Simulation summary

Y3AlC (Pm-3m), Hg substituting for Al, 1 in 8 by r2SCAN+D3(BJ) => ΔE_sub 0.07 eV
ZnSr2O3 (C2/c), (001) face, 5.9 Å thick film by GGA-PBEsol => EA 2.51 eV
GaGeSe (R-3m) by rVV10 => enthalpy of formation -0.36 eV/atom
ReOF2 (C2/m) by GGA-PBEsol => calculated energy band gap 0.00 eV
InAgGeS4 (I-4), In-site Sn (Sn_In), site fraction 1/5 by N12 => largest local magnetic moment (spin contribution) 0.156 Bohr magnetons
Ba4BiI5 (Immm), neutral Ba vacancy (6-fold site), 30-atom cell, from the pure elements by WC (remark: doubtful: it includes the strain energy of another functional's geometry) => E_form 4.21 eV
layered RhLiO2, Li-site Mg (Mg_Li), site fraction 1/13 by r²SCAN => unit-cell parameter a 3.048 Å, c 14.13 Å, mean dopant-site bond length (CN = 6) 2.109 Å, relative change in mean atomic volume 0.805 %
La2IrAg (R-3m), (11-20) surface, 8.4 Å film by vdW-DF-cx => surface energy 1.21 J/m2
TiMoReS6 (Cm), sheet, 2 layers by r2SCAN+D3(BJ) => cleaving energy 0.48 J/m2
TaNbN2 (P-3m1), neutral Nb vacancy, 36-atom cell, from the pure elements by GGA-PBEsol => E_form 3.20 eV
LiH2SeI (Pmma), Se-site As (As_Se), site fraction 1/8 by vdW-DF2 (remark: doubtful: it includes the strain energy of another functional's geometry) => ΔE_sub 1.17 eV
MgCd6ZnSe8 (I-4m2), As substituting for Se (next to 3 Cd and 1 Mg), 1 in 16 by PBEsol+SOC (remark: doubtful) => net spin magnetic moment per cell 0.950 Bohr magnetons, largest local magnetic moment (spin contribution) 0.202 Bohr magnetons